Computed values

Experiment gives unstrained Ca3N2 (α, anti-bixbyite, Ia-3) a band gap of 1.55 eV. According to GW (G0W0 from r²SCAN), tricalcium dinitride (space group P-3m1, No. 164) (-1.2% biaxial strain in the (10-10) plane) has a theoretical E_gap of 2.74 eV. According to PET-OMAD-S (machine-learned potential), Ti2PtAgAl2 (space group P-6m2, No. 187) has a minimum optical phonon frequency ω_min at the Γ point (imaginary modes negative) of 59.83 1/cm. At the rev-vdW-DF2 level, PtSSe (space group P3m1, No. 156) shows a density of electronic states g(E) within roughly 0.4 eV on either side of the Fermi level of 0.226 states/eV per atom. At the HSE06 hybrid DFT level, PdInO2 (space group R-3m, No. 166) shows a theoretical E_gap of 0.00 eV. According to r²SCAN-L, Pd2B (space group Pnnm, No. 58) (-3.6% biaxial strain in the (100) plane, other dimensions held) has a density of electronic states g(E) within roughly 0.2 eV on either side of the Fermi level of 0.253 states/eV per atom, a strain energy of 43.12 meV/atom and a mean in-plane stress σ∥ (positive = tensile) of -15.86 GPa. At the DFT (PBEsol) level, HfTaNb2N4 (space group P4mm, No. 99) shows a K0 of 322 GPa. At the DFT (PBEsol) level, CdZn2S3 (space group P3m1, No. 156) (+0.8% biaxial strain in the (11-20) plane) shows an εzz (z normal to the (11-20) plane) of -0.688 %. According to DFT (PBEsol), Ti2Ge2O7 (space group C2/m, No. 12) has a K0 of 150 GPa. At the optB88-vdW level, CaPbTeBr2 (space group P2/m, No. 10) shows a K0 of 22 GPa. According to HSE06 hybrid DFT, RbAuO2 (space group C2/m, No. 12) has a theoretical Eg (direct) of 3.397 eV and a median energy of optical transitions of 8.322 eV. According to WC, AgZr6Al (space group P4/mmm, No. 123) (on the lattice of MgZr6Al) has a theoretical E_gap of 0.00 eV. At the r2SCAN meta-GGA level, Pb5SSe3Te (space group R3m, No. 160) (remark: doubtful) shows an electron effective mass of 0.16 m_0.